crystal, space group, case, method, remark, result
(101) intermetallic Nb2MoGa2 surface, No. 127, t_film = 10.9 Å, PBEsol, -, density of states within about 0.2 eV of the Fermi level 0.603 states/eV per atom
Ir2ZnAl, -, "(110) film, about 13 Å thick, with Sc for the outermost Ir", HISS, doubtful, density of states within about 0.2 eV of the Fermi level 0.313 states/eV per atom
(110) intermetallic ScPtAgZn surface, No. 216, t_film = 4.5 Å, r²SCAN+rVV10+SOC, -, density of states within about 0.2 eV of the Fermi level 0.638 states/eV per atom
Ti2CO, -, "film with its surfaces parallel to the (110) planes, roughly 8 Å in thickness, outermost Ti sites occupied by Ni", HSE06, -, density of states within about 0.2 eV of the Fermi level 0.242 states/eV per atom
(110) intermetallic W2PtPd3 surface, No. 25, t_film = 4.5 Å, r²SCAN+SOC, -, density of states within about 0.2 eV of the Fermi level 0.764 states/eV per atom
(110) intermetallic V8Ir surface, No. 139, t_film = 6.3 Å, HSE06, -, density of states within about 0.2 eV of the Fermi level 0.737 states/eV per atom
Ta4CN3, P-6m2, -, r²SCAN+SOC, -, density of states within about 0.2 eV of the Fermi level 0.330 states/eV per atom
(110) intermetallic WCr3 surface, No. 225, t_film = 4.1 Å, PBEsol, -, density of states within about 0.2 eV of the Fermi level 1.252 states/eV per atom
strontium manganese silicide SrMnSi, -, "film with its surfaces parallel to the (100) planes, ≈10-Å-thick layer, indices in the ordered crystal's lattice basis", optPBE-vdW, -, density of states within about 0.2 eV of the Fermi level 0.672 states/eV per atom; spin polarisation near the Fermi level -20.96 %; largest spin moment on one atom 2.459 μB
CoNi, Pnma, "(001) surface, 9.9 Å film", AM05, doubtful, density of states within about 0.2 eV of the Fermi level 1.234 states/eV per atom; spin polarisation near the Fermi level -83.08 %
copper iron antimonide CuFeSb, -, "film with its surfaces parallel to the (100) planes, approximately 8 Å thick", PBEsol, -, density of states within about 0.2 eV of the Fermi level 0.661 states/eV per atom; spin polarisation near the Fermi level -21.83 %; largest spin moment on one atom 2.466 μB
Zr2PdSi2, Immm, -, r2SCAN, -, density of states within about 0.2 eV of the Fermi level 0.571 states/eV per atom